When TiTa3Mo (space group Cm) is calculated with DFT-r2SCAN, the width of hyperbolic range is 0.00 eV and the mean interband ε2 from 800 to 2500 nm is 55.